Formula  Symmetry  Functional  Result
Mn₂VF₆ (manganese vanadium fluoride)  No. 162  r²SCAN+U  maximum local magnetic moment 4.27 Bohr magnetons; magnetization 0.72 T; energy of the lowest non-ferromagnetic order relative to the ferromagnetic state -8 meV per magnetic atom
Nb₂Cr₄C₃ (niobium chromium carbide)  No. 99  DFT-r2SCAN  maximum local magnetic moment 2.41 Bohr magnetons; magnetization 0.00 T; absolute spin polarisation at the Fermi level 0.00 %